Within ωB97M-V//r2SCAN+rVV10 with a CCSD(T) cluster correction, the reaction O-H* + (O)2GaEt* → (O)3Ga* + C2H6 (later ligand exchange; following O-H* + GaEt3 → O-GaEt2* + C2H6 and then O-H* + O-GaEt2* → (O)2GaEt* + C2H6; the grafted Ga is bonded to two O of the surface) on amorphous SiO2 with 4.1 OH per nm² (1.45 nm² cell) (remark: not checked against measurements; may be largely strain; one patch of a glass that a learned potential made) is found to have an energy of reaction to the separated products of 1.01 eV, an energy of reaction to the adsorbed products (desorption not included) of 0.67 eV and a desorption energy of the gas-phase product of 0.34 eV.
Within BEEF-vdW on rescaled rev-vdW-DF2 geometries, Ge in place of one Si atom in the top plane of the Si-terminated MnP-type RhSi(011) surface (axes b < a < c) (remark: the same calculation in rev-vdW-DF2 missed its lab check on pure metals) is found to have an E_f(Ge_Si) with respect to solid Ge and Si of 0.13 eV and an energy of segregation from the corresponding site 4.2 Å deep to this site (negative if favorable) of -0.53 eV.
The reaction [C2H3O2]* + Ru(dmbd)(CO)3 → [C2H3O2]Ru(dmbd)(CO)2* + CO (Ru(dmbd)(CO)3 = tricarbonyl(2,3-dimethylbutadiene)ruthenium) at a full inhibitor layer of acetic acid (bound by AcOH → C2H3O2* + ½ H2; 5.6 per nm²) on bare TiN(100) slab (1.78 nm² cell, gas at 10 Pa) was studied in transition-state theory on rev-vdW-DF2//r2SCAN+rVV10 (remark: not checked against measurements; from a constrained structure, not a true saddle; its electronic state is in doubt; with estimated vibrations), where its log10 of the surface reaction rate constant relative to the adsorbed state, k in s⁻¹, T = 250 °C equals -30.7.
Within LAK on r2SCAN geometries, an O atom (neighbours Ga at 1.96 Å (which has 3 O), In at 2.15 Å (5 O), In at 2.29 Å (6 O), In at 2.33 Å (6 O); 3.37 Å from the defect) at an O vacancy holding one H (charge 0; as H on metal; the missing O was bonded to 2 Ga and 1 Zn; nearest metals Ga at 1.8 Å, Ga at 2.0 Å, Zn at 2.3 Å, In at 3.4 Å and In at 3.9 Å) in low-density amorphous structure of InGaZnO₄ at 5.24 grams per cubic centimetre (remark: a learned potential made the glass; it may ionize in a larger cell; this form is never the stable one in HSE06) is found to have a l = 0 component of the spin population in the atom's PAW augmentation sphere of 0.009 electrons and a p-electron spin moment of the atom within its PAW sphere of 0.063 electrons.
Within one-shot HSE06 on r2SCAN+rVV10 orbitals and geometries, a free-standing (-111) film of 6 cation layers cut from monoclinic (P21/c) HfO2 (bare, doped with 2 Gd for Hf and 1 O vacancy per 44 Å² cell, dopants in the second cation layer) (remark: not checked against measurements; the k-mesh can miss a band edge; 4f levels left out) is found to have an ionization energy of the surface near the dopants of 7.10 eV, an ionization energy I of the face farther from the dopants of 7.11 eV, a surface electron affinity on the side of the slab closer to the dopants of 2.08 eV, an electron affinity χ on the far side of the film of 2.09 eV and a calculated VBM–CBM gap (counting any surface states) of 5.02 eV.
Within harmonic transition-state theory on r2SCAN+rVV10//rev-vdW-DF2, the reaction CH3Br* → CH3* + Br* on Si-terminated tetragonal MoSi2(112) (remark: the same calculation in rev-vdW-DF2 missed its lab check on barriers) is found to have a log10(kf/s⁻¹) at 200 °C of 5.6, a log10(kf/s⁻¹) at 300 °C of 6.7, a log10(kf/s⁻¹) at 400 °C of 7.5, a log10 of the site-normalized backward rate constant in s⁻¹ at unit coverages, 300 °C of -14.4 and a reactive sticking coefficient at 300 °C (log10) of -4.0.
a two-atom system of uncharged Si and Hg in free space (lowest electronic state found, spin-unrestricted) was studied in scalar-relativistic r2SCAN, where its net unpaired electron count at an internuclear distance of 0.6 Å equals 0.00, its net unpaired electron count at an internuclear distance of 0.7 Å equals 0.00, its net unpaired electron count at an internuclear distance of 0.8 Å equals 0.00, its net unpaired electron count at an internuclear distance of 0.9 Å equals 2, its net unpaired electron count at an internuclear distance of 1 Å equals 2 and its net unpaired electron count at an internuclear distance of 1.1 Å equals 2.
Within rev-vdW-DF2, O in place of one Si atom 5.4 Å below the Si-terminated C49-TiSi2(021) surface (axes a < c < b) (remark: this method missed its lab check on pure metals; the real surface would probably be partly covered by its own adatoms) is found to have a substitution energy of O for Si (O referenced to gas-phase H₂O minus H₂, Si to solid Si) of 1.51 eV.